Calculated properties

## KPbF3 (No. 59)
LDA results
remark: doubtful
CBM effective mass: 0.75 m_e

## Sn3AsO4F3 (No. 146)
r2SCAN results
CBM effective mass: 1.08 m_e

## LiPbBr3 (No. 11)
GAM results
remark: doubtful
CBM effective mass: 0.59 m_e

## K4SiGeP4 (I222)
LDA results
CBM effective mass: 0.91 m_e